Relaxed structures from a DFT study of Na on Ga's site in GaAlSb2 (P-4m2)

They can include metastable forms and reference structures, such as a clean host or a free molecule. Learned potentials proposed many of the starting structures, and made any amorphous part.

A periodic cell (Al12Ga11NaSb24, charge -2), relaxed in r2SCAN+rVV10:
48
Lattice="-4.3383 -8.6766 -6.1288 4.3383 -8.6766 6.1288 -8.6766 4.3383 6.1288" pbc="T T T"
Al -2.184 -10.915 -3.031
Al -6.492 -6.442 -3.036
Al -2.178 -6.403 -3.012
Sb -6.494 -8.669 -1.552
Sb -2.143 -8.66 -1.597
Sb -2.16 -13.083 -1.521
Sb -6.484 -4.303 -1.471
Sb -2.107 -4.267 -1.475
Ga -4.296 -8.655 -0.059
Ga -0.037 -13.044 0.039
Ga -8.658 -8.687 -0.003
Ga -0.019 -8.673 -0.029
Na -12.98 -4.316 0.017
Ga -8.671 -4.311 -0.013
Ga -4.292 -4.316 0.01
Ga 0.027 -4.309 0.063
Sb -0.036 -10.842 1.45
Sb -4.315 -10.817 1.456
Sb -8.695 -6.504 1.515
Sb -4.345 -6.509 1.51
Sb -0.032 -6.519 1.468
Sb -8.705 -2.155 1.543
Sb -4.319 -2.149 1.527
Sb 0.004 -2.266 1.642
Sb 0.019 -15.06 1.654
Al -6.453 -10.855 3.024
Al 2.094 -10.845 3.023
Al 2.1 -6.559 3.037
Al -2.173 -10.849 3.051
Al -6.523 -6.519 3.06
Al -2.177 -6.518 3.061
Al -2.153 -2.223 3.102
Al -6.505 -2.146 3.054
Sb -6.369 -13.01 4.482
Sb 2.094 -8.713 4.499
Sb -6.554 -8.694 4.598
Sb -2.222 -8.688 4.601
Sb -2.218 -4.375 4.644
Sb -6.507 -4.332 4.589
Sb -6.503 0.018 4.607
Ga 0.005 -8.702 6.037
Ga -4.386 -8.678 6.125
Ga 0 -4.362 6.121
Ga -4.368 -4.37 6.178
Sb 0.041 -6.56 7.606
Sb -4.352 -6.542 7.689
Sb -4.35 -2.174 7.67
Al -2.102 -6.497 9.158

A periodic cell (Al12Ga11NaSb24), relaxed in r2SCAN+rVV10:
48
Lattice="-4.3383 -8.6766 -6.1288 4.3383 -8.6766 6.1288 -8.6766 4.3383 6.1288" pbc="T T T"
Na -4.331 -8.496 -5.712
Al -6.596 -6.461 -3.035
Sb -2.152 -8.68 -1.558
Sb -2.176 -13.097 -1.534
Sb -6.507 -8.681 -1.549
Sb -6.527 -4.284 -1.485
Sb -2.119 -4.265 -1.486
Ga -4.323 -8.673 -0.053
Ga -8.733 -4.338 -0.061
Ga -4.319 -4.327 -0.024
Sb -4.34 -10.847 1.457
Sb 0.006 -10.847 1.477
Sb -8.694 -6.51 1.495
Sb -4.346 -6.51 1.478
Sb 0.005 -6.52 1.493
Sb -8.679 -2.167 1.493
Sb -4.344 -2.149 1.482
Sb 0.006 -2.407 1.698
Sb 0.011 -14.711 1.874
Al -6.475 -10.93 3.027
Al -2.179 -10.863 3.002
Al 2.15 -6.599 3.04
Al -6.519 -6.52 3.018
Al -2.179 -6.506 3.016
Al -6.506 -2.167 3.02
Al -10.818 -6.569 3.092
Al -2.209 -2.209 3.066
Al -10.756 -2.105 3.124
Sb -6.5 -8.71 4.538
Sb -2.202 -8.69 4.547
Sb -6.547 -13.035 4.596
Sb 2.218 -8.717 4.612
Sb -2.214 -4.378 4.615
Sb -6.504 -4.346 4.564
Sb -6.475 0.006 4.562
Ga -8.669 -8.682 6.031
Ga 0.012 -8.699 5.985
Ga -4.354 -8.686 6.08
Ga -4.366 -4.372 6.136
Ga -0.014 -4.358 6.093
Ga -8.661 -4.33 6.086
Ga -8.619 0.008 6.091
Ga -4.335 -0.023 6.123
Sb -4.341 -6.551 7.642
Sb -0.01 -6.554 7.583
Sb -4.339 -2.198 7.646
Al -6.52 -6.478 9.155
Al -2.138 -6.469 9.158

A periodic cell (Al12Ga11NaSb24, atomic moments summing to 1 μB), relaxed in r2SCAN+rVV10:
48
Lattice="-4.3383 -8.6766 -6.1288 4.3383 -8.6766 6.1288 -8.6766 4.3383 6.1288" pbc="T T T"
Na -4.316 -8.56 -5.68
Al -6.606 -6.505 -3.055
Sb -2.153 -8.683 -1.564
Sb -2.179 -13.072 -1.523
Sb -6.503 -8.697 -1.549
Sb -6.492 -4.326 -1.529
Sb -2.125 -4.298 -1.509
Ga -8.705 -4.338 -0.071
Ga -4.319 -8.67 -0.041
Ga -4.314 -4.345 -0.026
Sb -4.341 -10.835 1.482
Sb 0.005 -10.797 1.487
Sb -8.669 -6.508 1.482
Sb -4.341 -6.511 1.492
Sb 0.012 -6.521 1.503
Sb -8.672 -2.178 1.483
Sb -4.345 -2.154 1.455
Sb -0.004 -2.474 1.702
Sb -0.005 -14.718 1.828
Al -2.173 -10.855 3.022
Al -6.512 -6.514 3.036
Al -2.172 -6.507 3.032
Al -6.496 -2.175 3.014
Al -6.486 -10.901 3.055
Al 2.149 -10.819 3.054
Al -10.806 -6.555 3.075
Al 2.155 -6.572 3.063
Al -2.228 -2.215 3.067
Al -10.773 -2.13 3.099
Sb -6.527 -13.03 4.597
Sb -6.505 -8.695 4.561
Sb -2.218 -8.685 4.567
Sb 2.221 -8.702 4.618
Sb -2.215 -4.375 4.62
Sb -6.498 -4.338 4.569
Sb -6.47 -0.007 4.553
Ga 0.009 -8.694 5.988
Ga -4.365 -8.674 6.112
Ga -8.681 -8.601 6.059
Ga -8.663 -4.314 6.087
Ga -0.019 -4.335 6.11
Ga -8.625 -0.037 6.075
Ga -4.334 -0.023 6.12
Ga -4.369 -4.361 6.156
Sb -0.031 -6.545 7.573
Sb -4.346 -6.534 7.664
Sb -4.34 -2.184 7.66
Al -2.149 -6.476 9.176

A periodic cell (Al12Ga11NaSb24, charge -1, atomic moments summing to 0.5 μB), relaxed in r2SCAN+rVV10:
48
Lattice="-4.3383 -8.6766 -6.1288 4.3383 -8.6766 6.1288 -8.6766 4.3383 6.1288" pbc="T T T"
Na -4.325 -8.416 -5.768
Al -2.166 -10.928 -3.045
Al -6.598 -6.474 -3.026
Sb -6.505 -8.702 -1.56
Sb -2.144 -8.695 -1.573
Sb -2.176 -13.105 -1.544
Sb -6.525 -4.304 -1.486
Sb -2.109 -4.274 -1.478
Ga -4.316 -8.666 -0.06
Ga -8.734 -4.333 -0.056
Ga -4.316 -4.33 -0.02
Sb -4.329 -10.837 1.449
Sb -0.002 -10.837 1.451
Sb -8.698 -6.513 1.491
Sb -4.35 -6.512 1.487
Sb -0.005 -6.503 1.479
Sb -8.682 -2.169 1.497
Sb -4.329 -2.153 1.487
Sb 0.008 -2.281 1.631
Sb 0.012 -14.698 1.895
Al -6.464 -10.925 3.023
Al -2.171 -10.873 3.01
Al 2.132 -10.84 3.029
Al 2.131 -6.611 3.042
Al -6.526 -6.525 3.029
Al -2.177 -6.527 3.029
Al -6.499 -2.169 3.026
Al -2.176 -2.242 3.069
Al -10.759 -2.106 3.141
Sb -6.509 -8.718 4.541
Sb -6.541 -13.037 4.572
Sb -2.202 -8.706 4.561
Sb 2.223 -8.733 4.584
Sb -2.217 -4.393 4.619
Sb -6.504 -4.347 4.569
Sb -6.489 0.003 4.568
Ga 0.028 -8.711 5.987
Ga -8.68 -8.665 6.053
Ga -4.362 -8.684 6.093
Ga -0.009 -4.359 6.098
Ga -8.671 -4.317 6.096
Ga -8.624 0.031 6.142
Ga -4.332 -0.026 6.116
Ga -4.367 -4.377 6.155
Sb -0.007 -6.562 7.571
Sb -4.345 -6.554 7.658
Sb -4.343 -2.189 7.653
Al -2.128 -6.484 9.162

A periodic cell (Al12Ga11NaSb24), relaxed in r2SCAN+rVV10:
48
Lattice="-4.3383 -8.6766 -6.1288 4.3383 -8.6766 6.1288 -8.6766 4.3383 6.1288" pbc="T T T"
Na -4.338 -8.306 -5.736
Al -2.184 -10.909 -3.071
Al -6.625 -6.462 -3.024
Sb -2.21 -13.09 -1.559
Sb -6.509 -8.69 -1.554
Sb -2.17 -8.688 -1.575
Sb -6.546 -4.277 -1.474
Sb -2.112 -4.257 -1.484
Ga -4.33 -8.676 -0.055
Ga -8.749 -4.355 -0.047
Ga -4.322 -4.325 -0.031
Sb -4.353 -10.851 1.456
Sb -0.015 -10.842 1.47
Sb -8.704 -6.528 1.499
Sb -4.35 -6.512 1.472
Sb -0.008 -6.518 1.482
Sb -8.688 -2.17 1.49
Sb -4.349 -2.155 1.486
Sb -0.001 -2.283 1.595
Sb -0.009 -14.586 1.942
Al -6.486 -10.943 3.025
Al -2.196 -10.862 3.005
Al 2.134 -6.611 3.03
Al -6.523 -6.527 3.011
Al -2.184 -6.509 3.012
Al -6.513 -2.174 3.019
Al -2.183 -2.205 3.037
Al -10.757 -2.102 3.125
Sb -6.504 -8.717 4.532
Sb -2.212 -8.689 4.547
Sb -6.557 -13.048 4.6
Sb 2.206 -8.721 4.614
Sb -6.513 -4.355 4.56
Sb -2.21 -4.369 4.595
Sb -6.489 -0.006 4.563
Ga -8.695 -8.675 5.995
Ga 0 -8.707 5.99
Ga -4.362 -8.688 6.081
Ga -4.365 -4.37 6.118
Ga -0.027 -4.363 6.093
Ga -8.679 -4.32 6.068
Ga -8.621 0.023 6.111
Ga -4.341 -0.031 6.113
Sb -0.025 -6.558 7.582
Sb -4.351 -6.546 7.633
Sb -4.347 -2.205 7.642
Al -6.533 -6.476 9.148
Al -2.155 -6.481 9.162

A periodic cell (Al12Ga11NaSb24), relaxed in r2SCAN+rVV10 with forces of up to 0.14 eV/Å left:
48
Lattice="-4.3383 -8.6766 -6.1288 4.3383 -8.6766 6.1288 -8.6766 4.3383 6.1288" pbc="T T T"
Na -4.367 -8.699 -5.698
Al -6.577 -6.466 -3.038
Sb -2.151 -8.68 -1.569
Sb -2.187 -13.11 -1.536
Sb -6.497 -8.686 -1.543
Sb -6.507 -4.299 -1.479
Sb -2.138 -4.274 -1.504
Ga -8.721 -4.333 -0.066
Ga -4.311 -8.681 -0.048
Ga -4.311 -4.337 -0.009
Sb -0.007 -10.878 1.467
Sb -4.337 -10.848 1.473
Sb -8.674 -6.508 1.49
Sb -4.343 -6.519 1.491
Sb -0.01 -6.538 1.478
Sb -8.671 -2.172 1.502
Sb -4.339 -2.147 1.478
Sb 0.007 -14.824 1.797
Sb -0.003 -2.555 1.795
Al -6.472 -10.93 3.046
Al -2.173 -10.871 3.017
Al 2.136 -10.821 3.019
Al 2.131 -6.6 3.03
Al -6.513 -6.52 3.034
Al -2.178 -6.521 3.03
Al -6.496 -2.166 3.03
Al -10.788 -6.576 3.097
Al -2.238 -2.231 3.103
Al -10.776 -2.107 3.104
Sb -6.566 -13.016 4.633
Sb -6.5 -8.711 4.551
Sb -2.205 -8.699 4.569
Sb 2.223 -8.71 4.607
Sb -2.223 -4.403 4.645
Sb -6.498 -4.345 4.58
Sb -6.461 0.011 4.565
Ga -8.68 -8.709 6.029
Ga 0.022 -8.691 5.989
Ga -4.357 -8.687 6.1
Ga -8.668 -4.362 6.082
Ga -0.013 -4.361 6.109
Ga -8.63 -0.022 6.058
Ga -4.322 -0.03 6.13
Ga -4.373 -4.381 6.171
Sb -0.01 -6.557 7.598
Sb -4.336 -6.559 7.674
Sb -4.338 -2.195 7.668
Al -2.13 -6.447 9.184

A periodic cell (Al12Ga11NaSb24, charge -1, atomic moments summing to 0.5 μB), relaxed in r2SCAN+rVV10:
48
Lattice="-4.3383 -8.6766 -6.1288 4.3383 -8.6766 6.1288 -8.6766 4.3383 6.1288" pbc="T T T"
Al -6.481 -6.437 -3.103
Al -2.179 -6.414 -3.075
Sb -6.507 -8.636 -1.567
Sb -2.155 -8.629 -1.578
Sb -2.128 -13.067 -1.512
Sb -6.496 -4.293 -1.537
Sb -2.166 -4.269 -1.529
Ga -4.323 -8.666 -0.059
Ga -8.698 -4.294 -0.096
Ga -4.332 -4.317 -0.019
Na 0.021 -0.45 0.292
Sb -0.006 -10.894 1.462
Sb -4.337 -10.827 1.456
Sb -0.011 -6.566 1.461
Sb -8.677 -6.475 1.457
Sb -4.354 -6.5 1.479
Sb -8.696 -2.154 1.493
Sb -4.356 -2.124 1.459
Sb 0.024 -15.196 1.562
Sb -0.01 -2.762 1.96
Al -6.479 -10.864 3.024
Al -2.171 -10.832 3.009
Al 2.12 -10.779 3.037
Al -6.525 -6.502 3.031
Al -2.185 -6.494 3.019
Al 2.135 -6.536 3.032
Al -6.517 -2.14 3.018
Al -10.752 -6.528 3.118
Al -2.287 -2.191 3.122
Sb -6.477 0.042 4.544
Sb -6.511 -12.985 4.554
Sb -6.527 -8.681 4.559
Sb -2.206 -8.665 4.552
Sb 2.198 -8.662 4.567
Sb -2.248 -4.379 4.644
Sb -6.509 -4.323 4.561
Ga 0.015 -8.654 5.987
Ga -8.657 -0.053 6.046
Ga -8.659 -8.769 6.143
Ga -4.364 -8.667 6.09
Ga -8.677 -4.398 6.082
Ga -0.003 -4.341 6.087
Ga -4.332 -0.005 6.108
Ga -4.395 -4.376 6.176
Sb 0.027 -6.527 7.585
Sb -4.348 -2.165 7.64
Sb -4.352 -6.545 7.673
Al -2.112 -6.427 9.144

A periodic cell (Al12Ga11NaSb24, charge -1, atomic moments summing to 0.5 μB), relaxed in r2SCAN+rVV10:
48
Lattice="-4.3383 -8.6766 -6.1288 4.3383 -8.6766 6.1288 -8.6766 4.3383 6.1288" pbc="T T T"
Na -4.316 -8.565 -5.885
Al -2.156 -10.911 -3.039
Al -6.583 -6.467 -3.035
Sb -2.148 -8.672 -1.583
Sb -2.181 -13.1 -1.549
Sb -6.514 -8.685 -1.549
Sb -6.501 -4.299 -1.494
Sb -2.119 -4.26 -1.497
Ga -4.314 -8.656 -0.065
Ga -8.694 -4.322 -0.05
Ga -4.306 -4.323 -0.017
Sb -0.023 -10.857 1.439
Sb -4.333 -10.829 1.44
Sb -8.692 -6.502 1.499
Sb -4.357 -6.505 1.489
Sb -0.027 -6.506 1.458
Sb -8.684 -2.16 1.506
Sb -4.338 -2.144 1.488
Sb -0.006 -2.341 1.687
Sb 0.003 -14.86 1.797
Al -6.461 -10.9 3.02
Al -2.182 -10.863 3.009
Al 2.109 -10.827 3.007
Al 2.104 -6.592 3.023
Al -6.527 -6.516 3.043
Al -2.186 -6.516 3.026
Al -6.503 -2.156 3.036
Al -2.204 -2.224 3.088
Al -10.785 -2.089 3.12
Sb -6.474 -13.02 4.55
Sb -6.524 -8.708 4.558
Sb -2.22 -8.695 4.559
Sb 2.173 -8.718 4.552
Sb -2.227 -4.387 4.624
Sb -6.505 -4.336 4.58
Sb -6.481 0.015 4.578
Ga 0.007 -8.705 5.983
Ga -8.7 -8.706 6.068
Ga -4.37 -8.678 6.099
Ga -0.013 -4.356 6.094
Ga -8.683 -4.332 6.089
Ga -8.636 0.037 6.121
Ga -4.333 -0.021 6.135
Ga -4.37 -4.374 6.165
Sb -0.001 -6.559 7.569
Sb -4.347 -6.55 7.668
Sb -4.35 -2.188 7.666
Al -2.119 -6.477 9.159

A periodic cell (Al12Ga11NaSb24, charge -2), relaxed in r2SCAN+rVV10 with forces of up to 0.12 eV/Å left:
48
Lattice="-4.3383 -8.6766 -6.1288 4.3383 -8.6766 6.1288 -8.6766 4.3383 6.1288" pbc="T T T"
Al -2.186 -10.866 -3.031
Al -6.51 -6.422 -3.042
Al -2.166 -6.375 -2.999
Sb -6.507 -8.65 -1.558
Sb -2.141 -8.623 -1.574
Sb -2.153 -13.03 -1.517
Sb -6.508 -4.279 -1.478
Sb -2.108 -4.232 -1.472
Ga -4.314 -8.65 -0.059
Ga -0.03 -12.978 0.047
Ga -8.672 -8.672 -0.01
Ga -0.011 -8.621 -0.007
Ga -8.692 -4.294 -0.018
Ga -4.311 -4.306 -0.005
Ga 0.026 -4.253 0.066
Sb -4.327 -10.812 1.448
Sb -0.018 -10.786 1.473
Sb -8.705 -6.487 1.507
Sb -4.352 -6.5 1.499
Sb -0.018 -6.462 1.479
Sb -8.714 -2.139 1.531
Sb -4.33 -2.14 1.517
Sb 0.013 -2.201 1.621
Sb 0.013 -14.953 1.7
Al -6.467 -10.848 3.015
Al -2.183 -10.827 3.038
Al 2.123 -10.792 3.043
Al -6.531 -6.508 3.048
Al -2.182 -6.496 3.044
Al -6.512 -2.137 3.044
Al 2.115 -6.521 3.052
Al -2.147 -2.191 3.073
Sb -6.367 -13.011 4.458
Sb 2.103 -8.665 4.517
Sb -6.562 -8.681 4.586
Sb -2.232 -8.666 4.583
Sb -6.517 -4.321 4.576
Sb -2.212 -4.349 4.615
Sb -6.51 0.028 4.593
Ga -0.004 -8.698 6.021
Ga -4.392 -8.662 6.112
Ga -0.005 -4.356 6.111
Ga -4.365 -4.35 6.146
Na -8.612 -12.854 6.176
Sb 0.036 -6.557 7.589
Sb -4.351 -6.517 7.663
Sb -4.356 -2.164 7.651
Al -2.105 -6.491 9.143

A periodic cell (Al12Ga11NaSb24, charge -2), relaxed in r2SCAN+rVV10 with forces of up to 0.13 eV/Å left:
48
Lattice="-4.3383 -8.6766 -6.1288 4.3383 -8.6766 6.1288 -8.6766 4.3383 6.1288" pbc="T T T"
Al -2.172 -10.916 -3.034
Al -6.513 -6.45 -3.038
Al -2.148 -6.426 -2.986
Sb -6.505 -8.683 -1.562
Sb -2.149 -8.676 -1.567
Sb -2.182 -13.089 -1.53
Sb -6.536 -4.307 -1.477
Sb -2.114 -4.273 -1.477
Na -0.162 -17.157 0.043
Ga -0.054 -13.01 0.021
Ga -4.322 -8.664 -0.048
Ga -0.019 -8.63 -0.01
Ga -8.718 -4.315 -0.011
Ga -4.324 -4.318 -0.016
Ga 0.029 -4.249 0.053
Sb -0.048 -10.818 1.44
Sb -4.349 -10.831 1.47
Sb -8.686 -6.511 1.515
Sb -4.351 -6.506 1.5
Sb -0.041 -6.461 1.465
Sb -8.702 -2.159 1.54
Sb -4.319 -2.155 1.511
Sb 0.047 -2.175 1.589
Sb 0.032 -14.946 1.728
Al -2.189 -10.862 3.038
Al 2.086 -10.87 2.998
Al 2.09 -6.558 3.021
Al -6.497 -2.164 3.046
Al -6.481 -10.907 3.051
Al -6.521 -6.535 3.057
Al -2.186 -6.525 3.051
Al -2.117 -2.219 3.056
Sb 2 -8.725 4.445
Sb -6.477 -13.039 4.559
Sb -6.569 -8.713 4.588
Sb -2.263 -8.699 4.586
Sb -2.214 -4.37 4.612
Sb -6.521 -4.345 4.583
Sb -6.503 0.002 4.591
Ga -0.052 -8.702 6.036
Ga -4.413 -8.681 6.122
Ga -4.371 -4.359 6.148
Ga -0.019 -4.359 6.115
Ga -4.328 -0.017 6.121
Sb 0.017 -6.554 7.604
Sb -4.358 -6.531 7.664
Sb -4.356 -2.182 7.66
Al -2.124 -6.493 9.172

A periodic cell (Al12Ga11NaSb24, charge -2), relaxed in r2SCAN+rVV10:
48
Lattice="-4.3383 -8.6766 -6.1288 4.3383 -8.6766 6.1288 -8.6766 4.3383 6.1288" pbc="T T T"
Al -2.191 -10.922 -3.042
Al -6.536 -6.47 -3.027
Al -2.148 -6.421 -2.989
Sb -6.501 -8.701 -1.558
Sb -2.143 -8.678 -1.58
Sb -2.167 -13.092 -1.532
Sb -6.519 -4.326 -1.47
Sb -2.097 -4.284 -1.461
Ga -4.309 -8.672 -0.056
Ga -0.031 -12.979 0.009
Ga -8.7 -4.317 -0.012
Ga -4.311 -4.333 -0.007
Na 0.036 -17.079 0.093
Ga 0.039 -4.244 0.077
Sb -0.018 -10.791 1.446
Sb -4.322 -10.843 1.452
Sb -8.7 -6.518 1.509
Sb -4.348 -6.523 1.504
Sb -0.018 -6.464 1.482
Sb -8.707 -2.161 1.534
Sb -4.322 -2.167 1.515
Sb 0.023 -2.153 1.587
Sb 0.011 -14.863 1.776
Al -6.458 -10.907 3.024
Al -2.17 -10.886 3.031
Al 2.113 -10.87 3.02
Al 2.117 -6.591 3.046
Al -6.528 -6.543 3.048
Al -2.177 -6.543 3.05
Al -6.504 -2.17 3.043
Al -2.131 -2.237 3.065
Sb -6.412 -13.057 4.496
Sb 2.135 -8.744 4.517
Sb -6.545 -8.723 4.576
Sb -2.215 -8.721 4.575
Sb -6.513 -4.353 4.576
Sb -2.209 -4.39 4.614
Sb -6.505 -0.009 4.598
Ga 0.014 -8.726 6.016
Ga -4.377 -8.691 6.105
Ga -4.364 -4.375 6.148
Ga -0.006 -4.38 6.111
Ga -8.688 -4.275 6.11
Ga -4.326 -0.023 6.12
Sb 0.027 -6.581 7.588
Sb -4.349 -6.551 7.657
Sb -4.346 -2.192 7.655
Al -2.112 -6.529 9.149

A periodic cell (Al24Ga23NaSb48, charge -2), relaxed in r2SCAN+rVV10:
96
Lattice="8.6766 0 -12.2576 4.3383 13.0149 -6.1288 8.6766 4.3383 12.2576" pbc="T T T"
Al 10.875 10.792 -15.305
Sb 10.827 8.646 -13.757
Sb 10.851 13.013 -13.813
Sb 15.159 13.003 -13.827
Ga 13.014 8.668 -12.253
Ga 8.706 13.017 -12.264
Ga 13.01 13.017 -12.277
Ga 8.672 4.37 -12.19
Ga 8.681 8.681 -12.249
Sb 8.694 10.843 -10.766
Sb 17.335 15.148 -10.77
Sb 13.012 6.502 -10.72
Sb 8.666 6.554 -10.717
Sb 13.024 10.849 -10.739
Sb 8.681 2.3 -10.634
Al 6.533 2.221 -9.174
Al 10.824 2.226 -9.166
Al 6.509 6.534 -9.173
Al 10.837 6.518 -9.181
Al 15.193 10.849 -9.193
Al 6.56 10.878 -9.199
Al 10.846 10.87 -9.208
Sb 10.821 8.706 -7.668
Sb 6.635 13.019 -7.725
Sb 6.487 4.373 -7.632
Sb 10.881 4.37 -7.608
Sb 6.485 8.704 -7.642
Sb 15.184 8.68 -7.646
Sb 10.908 13.022 -7.641
Sb 15.225 13.021 -7.648
Ga 12.985 8.703 -6.156
Ga 8.711 13.023 -6.172
Ga 4.344 4.343 -6.122
Ga 8.675 4.357 -6.13
Ga 13.028 4.366 -6.081
Ga 4.341 8.652 -6.065
Ga 8.656 8.697 -6.127
Ga 13.063 13.022 -6.126
Ga 17.392 13.021 -6.12
Sb 4.356 2.182 -4.639
Sb 8.679 2.174 -4.616
Sb 4.324 6.468 -4.589
Sb 8.663 6.523 -4.598
Sb 13.003 6.567 -4.613
Sb 17.355 10.842 -4.599
Sb 8.661 10.864 -4.604
Sb 13.019 10.851 -4.601
Sb 13.016 15.185 -4.592
Sb 17.371 15.194 -4.603
Sb 4.337 10.731 -4.524
Al 2.223 2.141 -3.075
Al 6.509 2.163 -3.073
Al 10.847 2.174 -3.071
Al 10.836 6.51 -3.06
Al 15.144 6.493 -3.062
Al 6.478 10.784 -3.054
Al 10.834 10.843 -3.07
Al 15.201 15.182 -3.065
Al 2.167 6.484 -3.042
Al 6.494 6.505 -3.05
Al 15.185 10.83 -3.049
Sb 15.041 4.33 -1.62
Sb 2.136 4.314 -1.514
Sb 6.466 4.327 -1.52
Sb 10.782 4.338 -1.516
Sb 6.54 8.653 -1.477
Sb 10.851 8.677 -1.511
Sb 15.202 8.666 -1.505
Sb 10.842 13.012 -1.521
Sb 15.183 13.012 -1.518
Ga 4.3 4.328 0.008
Ga 8.626 4.331 0
Ga 12.979 4.333 -0.047
Na 17.34 4.356 -0.003
Ga 8.696 8.647 0.039
Ga 13.028 8.668 0.01
Ga 8.633 12.999 -0.044
Ga 13.013 13.029 0.014
Sb 4.322 2.16 1.532
Sb 13.033 6.489 1.524
Sb 8.684 10.848 1.52
Sb 13.018 10.847 1.53
Sb 8.69 6.482 1.556
Sb 13.019 15.185 1.555
Al 10.797 15.194 3.047
Al 6.493 2.172 3.067
Al 6.506 6.501 3.081
Al 10.874 6.496 3.075
Al 10.848 10.857 3.077
Sb 6.512 4.335 4.629
Sb 10.859 4.331 4.62
Sb 10.845 8.675 4.608
Sb 10.878 13.025 4.612
Ga 8.679 8.657 6.146
Ga 8.688 4.334 6.151
Sb 8.678 6.498 7.685

A periodic cell (Al24Ga23NaSb48), relaxed in r2SCAN+rVV10:
96
Lattice="8.6766 0 -12.2576 4.3383 13.0149 -6.1288 8.6766 4.3383 12.2576" pbc="T T T"
Al 10.845 6.524 -15.319
Sb 10.845 8.68 -13.758
Sb 10.863 13.067 -13.792
Sb 15.177 13.056 -13.817
Ga 13.025 13.037 -12.272
Ga 8.658 4.377 -12.198
Ga 13.023 8.71 -12.247
Sb 8.716 2.213 -10.753
Sb 17.334 15.176 -10.759
Sb 8.689 6.546 -10.72
Sb 13.024 6.532 -10.727
Sb 8.707 10.858 -10.748
Sb 13.031 10.884 -10.731
Al 6.564 2.225 -9.239
Al 10.811 2.255 -9.204
Al 6.507 6.529 -9.185
Al 10.853 6.534 -9.181
Al 6.54 10.901 -9.193
Al 10.856 10.878 -9.189
Al 15.198 10.861 -9.184
Sb 6.504 4.35 -7.654
Sb 6.531 8.704 -7.657
Sb 10.855 8.71 -7.652
Sb 6.624 13.039 -7.682
Sb 10.879 4.38 -7.617
Sb 15.194 8.696 -7.641
Sb 10.916 13.037 -7.637
Sb 15.211 13.033 -7.645
Ga 8.721 13.067 -6.152
Ga 4.354 0.01 -6.129
Ga 8.677 4.363 -6.136
Ga 13.032 4.374 -6.09
Ga 8.688 8.704 -6.127
Ga 13.015 8.703 -6.128
Ga 13.06 13.035 -6.107
Ga 17.373 13.033 -6.114
Na 4.333 12.69 -5.941
Sb 4.346 2.16 -4.592
Sb 8.679 2.19 -4.613
Sb 4.339 6.425 -4.591
Sb 8.68 6.534 -4.607
Sb 13.018 6.56 -4.593
Sb 8.71 10.885 -4.616
Sb 13.034 10.865 -4.593
Sb 17.354 10.86 -4.597
Sb 13.018 15.208 -4.589
Sb 17.337 15.228 -4.634
Sb 4.351 10.348 -4.279
Al 6.514 2.186 -3.056
Al 10.844 2.183 -3.066
Al 6.513 6.529 -3.063
Al 10.844 6.527 -3.06
Al 10.862 10.869 -3.053
Al 15.194 15.202 -3.059
Al 2.171 2.194 -3.043
Al 15.162 6.501 -3.039
Al 6.581 10.839 -3.014
Al 15.191 10.854 -3.041
Al 19.456 15.221 -3.038
Sb 15.117 4.345 -1.553
Sb 2.147 4.362 -1.496
Sb 6.481 4.358 -1.516
Sb 10.774 4.354 -1.526
Sb 6.553 8.662 -1.461
Sb 10.864 8.696 -1.513
Sb 15.203 8.685 -1.507
Sb 10.849 13.038 -1.512
Sb 15.18 13.034 -1.512
Ga 12.977 4.378 -0.081
Ga 4.317 4.361 0.003
Ga 8.637 4.354 0.005
Ga 8.723 8.674 0.042
Ga 13.03 8.696 0.008
Ga 8.651 13.022 -0.028
Ga 17.338 13.04 0.016
Ga 13.013 13.05 0.024
Sb 4.341 2.199 1.542
Sb 13.04 6.517 1.51
Sb 8.684 10.869 1.524
Sb 13.02 10.871 1.53
Sb 8.697 6.505 1.552
Sb 13.017 15.212 1.555
Al 6.507 2.197 3.078
Al 6.517 6.524 3.078
Al 10.883 6.508 3.067
Al 10.848 10.861 3.071
Al 10.8 15.234 3.056
Sb 6.516 4.361 4.63
Sb 10.86 4.353 4.618
Sb 10.851 8.681 4.602
Sb 10.838 13.037 4.594
Ga 13.017 8.64 6.118
Ga 8.686 8.678 6.146
Ga 13.012 12.909 6.087
Ga 8.69 4.357 6.151
Sb 8.674 6.524 7.682
